DFT results

[r2SCAN on HSE06 geometries] monoclinic zirconium(IV) oxide [P2₁/c], Zr-site Ti adjacent to Zr-site Ga (Ti_Zr–Ga_Zr), charge 0, spin 1/2, about C1 symmetry, nucleus: Zr with 7 O at 2.05 to 2.23 Å, 2.15 Å from the atom with the most spin (remark: hardly checked against measurements for such a metal; a lower, rearranged state exists; the isotropic part lacks core polarization; in a test radical the isotropic part was over 25% off the all-electron value): anisotropic component (A∥ − A_iso)/2 of the ⁹¹Zr hyperfine tensor = 0.24 MHz